Q: What does DFT-r2SCAN give for Mg14CuZn (P-6m2)?
A: The interband ε2 (0.5 eV) is 73, the interband ε2 (0.75 eV) is 85, the interband ε2 (1 eV) is 111, the interband ε2 (1.25 eV) is 62, the interband ε2 (1.5 eV) is 37 and the interband ε2 (2 eV) is 12.

Task: estimate the DFT-r2SCAN result for intermetallic La2Ag3InGa4 (P-4m2, No. 115).
Answer: interband ε2 (0.5 eV) 63, interband ε2 (0.75 eV) 32, interband ε2 (1 eV) 24, interband ε2 (1.25 eV) 20, interband ε2 (1.5 eV) 22 and interband ε2 (2 eV) 17

Task: estimate the DFT-r2SCAN result for platinum zinc silicide (Pt7ZnSi2) (I4/mmm, No. 139).
Answer: interband ε2 (3 eV) 13 and interband ε2 (5 eV) 6.4

Q: What does DFT-r2SCAN give for intermetallic Ca2Pd3Au3 (Pmmm, No. 47)?
A: The interband ε2 (0.5 eV) is 23, the interband ε2 (0.75 eV) is 19, the interband ε2 (1 eV) is 32, the interband ε2 (1.25 eV) is 37, the interband ε2 (1.5 eV) is 30 and the interband ε2 (2 eV) is 14.